Computed values

Q: What does PBE0@PBE give for Li2ZrMoO6 [R3, no. 146]?
A: The calculated energy gap is 5.16 eV.

Q: What does PET-OMat-S+D3(BJ) (machine-learned potential) give for HfSn2Se6 [C2/m, no. 12]?
A: The enthalpy of formation is -0.66 eV atom⁻¹.

Q: What does mBJ give for Al2HfO5 [Cmcm, no. 63] (remark: doubtful)?
A: The electron effective mass is 1.46 mₑ.

Task: estimate the SevenNet-0+D3(BJ) (machine-learned potential) result for half-Heusler LaPtBi [F-43m, no. 216].
Answer: highest zone-center phonon frequency of the computed cell 140.9 cm^-1